We ran HSEsol on ordered In0.6Al0.4P0.6Sb0.4(010) surface (Cm, monoclinic) (4.2 Å thick film) and found that its ionization potential is 5.78 eV. We ran PBEsol on an ultrathin sheet of GeS (remark: doubtful) and found that its ionization potential is 6.53 eV. We ran r²SCAN+rVV10 on the (110) surface of Ag2Cu3F8 (C2/m) (5.1 Å film) and found that its ionization potential is 6.47 eV. When a (110) surface slab of Na2LiCoH6 (~7 Å thick) is calculated with HSE06, the ionization potential is 6.14 eV. We ran r²SCAN+rVV10 on an ultrathin sheet of Sn2NiF6 and found that its ionization potential is 7.04 eV. When Mg3SeTe2(010) surface (Cc, monoclinic) (13.3 Å thick film) is calculated with WC, the ionization potential is 5.67 eV. We ran rev-vdW-DF2 on ordered In0.4Al0.6Sb(100) surface (Imm2, orthorhombic) (8.9 Å thick film) and found that its ionization potential is 4.94 eV. When Ag3MnF7(010) surface (Cm, monoclinic) (10.6 Å thick film) is calculated with r²SCAN, the ionization potential is 6.15 eV. We ran mBEEF on Zn2SiF8(001) surface (C2/m, monoclinic) (8.5 Å thick film) and found that its ionization potential is 9.15 eV. We ran MS0 on MgZn2S2Te(010) surface (Imm2, orthorhombic) (10.2 Å thick film) and found that its ionization potential is 5.29 eV. We ran HSE06 on BaZnTiSe4(100) surface (P4/nbm, tetragonal) (8.1 Å thick film) and found that its ionization potential is 6.43 eV. When GaAl2As3(110) surface (Cmc21, orthorhombic) (12.0 Å thick film) is calculated with PBEsol, the ionization potential is 5.31 eV. When an ultrathin sheet of TiCl2 (C2/m, monoclinic) (thickness of 2 layers) is calculated with HSEsol, the ionization potential is 5.16 eV. We ran PBEsol on Rb2CdF2Cl2(100) surface (I4/mmm, tetragonal) (4.6 Å thick film) and found that its ionization potential is 6.35 eV. When La2CrO6(001) surface (C2/c, monoclinic) (8.0 Å thick film) is calculated with optB88-vdW, the ionization potential is 5.37 eV. When the (11-20) surface of HgGa4Sb4Te (R3m) (8.7 Å film) is calculated with optPBE-vdW, the ionization potential is 4.82 eV. When Cd3O2Cl2(001) surface (P21/c, monoclinic) (8.9 Å thick film) is calculated with HSE06, the ionization potential is 7.32 eV. We ran r²SCAN on the (001) surface of Sr3Si2As4 (C2/c) (12.4 Å film) and found that its ionization potential is 4.28 eV. When ordered Mg0.5Zn0.5S(11-20) surface (P3m1, trigonal) (9.7 Å thick film) is calculated with HSE12, the ionization potential is 7.15 eV. We ran HSE06 on BeHg3Te4(100) surface (I-42m, tetragonal) (12.6 Å thick film) (remark: doubtful: the cells may differ in a second way, such as a distortion that only some of them made, so their differences needn't come from the stated change) and found that its ionization potential is 5.39 eV. When CaMnRhP2(100) surface (I-4m2, tetragonal) (3.9 Å thick film) is calculated with MS-B86bl, the ionization potential is 3.16 eV. When KZrSe2F(010) surface (P21/m, monoclinic) (7.7 Å thick film) is calculated with HSE06, the ionization potential is 5.91 eV. When the (100) surface of CsRb4Br5 (I4/mmm) (9.8 Å film) is calculated with optB88-vdW, the ionization potential is 5.55 eV. We ran PBEsol on the (100) surface of KGeNO (Pca21) (5.7 Å film) and found that its ionization potential is 4.25 eV. We ran r²SCAN on SrMg2As2(10-11) surface (P-3m1, trigonal) (13.5 Å thick film) and found that its ionization potential is 3.95 eV. When a tellurium atom occupying a sulfur lattice site (Te_S) in a sheet of HfS2 (substitution level 1/24) is calculated with r²SCAN, the ionization potential is 6.50 eV. We ran HSE06 on Ga5NPAs3(100) surface (Imm2, orthorhombic) (7.6 Å thick film) and found that its ionization potential is 5.20 eV. When CsUAuSe3(110) surface (Cmcm, orthorhombic) (4.0 Å thick film) is calculated with PBEsol, the ionization potential is 3.59 eV. We ran mBEEF on a (111) film of Fr2PtI6 (about 13 Å thick (on the ordered crystal's own axes), with Rb for the outermost Fr) and found that its ionization potential is 6.07 eV. We ran r²SCAN+rVV10 on Cs2LiFeCl6(110) surface (Fm-3m, cubic) (7.1 Å thick film) (remark: not the ground state) and found that its ionization potential is 6.89 eV. We ran PBEsol on CsTlCu2Cl4(100) surface (I222, orthorhombic) (14.7 Å thick film) and found that its ionization potential is 5.61 eV. When ordered Sn0.25Ge0.75(100) surface (P2/m, monoclinic) (H-capped slab of thickness 6.8 Å) is calculated with HSE06 (remark: doubtful: this k-mesh is coarse for a metal), the ionization potential is 4.76 eV.